Within r2SCAN, Bi2NdLi3 in P-3m1 is found to have a wavelength (dip in reflectance) of 540 nm and a reflectance (dip in reflectance) of 39 %.
CuSmSi in P63/mmc was studied in r2SCAN, where its wavelength (dip in reflectance) equals 460 nm and its reflectance (dip in reflectance) equals 28 %.
MoHfC2 in R3m was studied in r2SCAN, where its wavelength (dip in reflectance) equals 470 nm and its reflectance (dip in reflectance) equals 45 %.
AuSn3Se2 in I4/mmm was studied in r2SCAN+rVV10, where its wavelength (dip in reflectance) equals 480 nm and its reflectance (dip in reflectance) equals 55 %.
Y3Ni2In4 in P-6 was studied in r2SCAN, where its wavelength (dip in reflectance) equals 460 nm and its reflectance (dip in reflectance) equals 50 %.
Within r2SCAN+rVV10, La3Y2Se6 in R-3m is found to have a wavelength (dip in reflectance) of 700 nm and a reflectance (dip in reflectance) of 7 %.
Heusler Rh2LiSi was studied in r2SCAN, where its wavelength (dip in reflectance) equals 470 nm and its reflectance (dip in reflectance) equals 47 %.
La4P2Te in R-3m was studied in r2SCAN+rVV10, where its wavelength (dip in reflectance) equals 600 nm and its reflectance (dip in reflectance) equals 22 %.
Cu5AlGe in P4/mmm was studied in r2SCAN, where its wavelength (dip in reflectance) equals 400 nm and its reflectance (dip in reflectance) equals 44 %.
Within r2SCAN, Rh4ScLa2Si3 in P-4m2 is found to have a wavelength (dip in reflectance) of 440 nm and a reflectance (dip in reflectance) of 42 %.
ZrPtSn in P63mc was studied in r2SCAN, where its wavelength (dip in reflectance) equals 430 nm and its reflectance (dip in reflectance) equals 45 %.
Within r2SCAN+rVV10, GaY8P3Te4 in R-3m is found to have a wavelength (dip in reflectance) of 600 nm and a reflectance (dip in reflectance) of 24 %.
Within r2SCAN, PtRuYGe2 in I-4m2 is found to have a wavelength (dip in reflectance) of 420 nm and a reflectance (dip in reflectance) of 37 %.
LaIrSbO in P4/nmm was studied in r2SCAN, where its wavelength (dip in reflectance) equals 430 nm and its reflectance (dip in reflectance) equals 32 %.
Within r2SCAN, MnCu5 in Cmmm is found to have a wavelength (dip in reflectance) of 520 nm and a reflectance (dip in reflectance) of 51 %.
IrMnTi4 in P4/mmm was studied in r2SCAN, where its wavelength (dip in reflectance) equals 400 nm and its reflectance (dip in reflectance) equals 50 %.
InAg6Mg8 in R-3 was studied in r2SCAN, where its wavelength (dip in reflectance) equals 480 nm and its reflectance (dip in reflectance) equals 62 %.
Pd4AgTe8 in F-43m was studied in r2SCAN+rVV10, where its wavelength (dip in reflectance) equals 620 nm and its reflectance (dip in reflectance) equals 49 %.
Within r2SCAN, Ag5Mg4La in P4/mmm is found to have a wavelength (dip in reflectance) of 630 nm and a reflectance (dip in reflectance) of 71 %.
Ti2TaNb in P4/mmm was studied in r2SCAN, where its wavelength (dip in reflectance) equals 510 nm and its reflectance (dip in reflectance) equals 42 %.
ZnAuMgLa in F-43m was studied in r2SCAN, where its wavelength (dip in reflectance) equals 470 nm and its reflectance (dip in reflectance) equals 44 %.
HfRhSn in P-62c was studied in r2SCAN, where its wavelength (dip in reflectance) equals 400 nm and its reflectance (dip in reflectance) equals 46 %.
Zr4Hf3MgN8 in R-3m was studied in r2SCAN, where its wavelength (dip in reflectance) equals 420 nm and its reflectance (dip in reflectance) equals 9 %.
Au2LaSi2 in I4/mmm was studied in r2SCAN, where its wavelength (dip in reflectance) equals 730 nm and its reflectance (dip in reflectance) equals 47 %.
Within r2SCAN, Pd2MgLa in Pmmn is found to have a wavelength (dip in reflectance) of 480 nm and a reflectance (dip in reflectance) of 41 %.
Within r2SCAN, Hf2MoAl in P4/mmm is found to have a wavelength (dip in reflectance) of 600 nm and a reflectance (dip in reflectance) of 48 %.
NbHf4C4 in I4/m was studied in r2SCAN, where its wavelength (dip in reflectance) equals 700 nm and its reflectance (dip in reflectance) equals 45 %.
Within r2SCAN, Zn2IrRuCo2Ta2 in P-4m2 is found to have a wavelength (dip in reflectance) of 430 nm and a reflectance (dip in reflectance) of 47 %.
Zn4Au2Ni3 in C2/m was studied in r2SCAN, where its wavelength (dip in reflectance) equals 460 nm and its reflectance (dip in reflectance) equals 47 %.
Mg6GaSn5 in P2/m was studied in r2SCAN, where its wavelength (dip in reflectance) equals 700 nm and its reflectance (dip in reflectance) equals 68 %.
Within r2SCAN, Cu2Al3 in R-3m is found to have a wavelength (dip in reflectance) of 420 nm and a reflectance (dip in reflectance) of 70 %.
AgAu3 in Cmmm was studied in r2SCAN, where its wavelength (dip in reflectance) equals 440 nm and its reflectance (dip in reflectance) equals 37 %.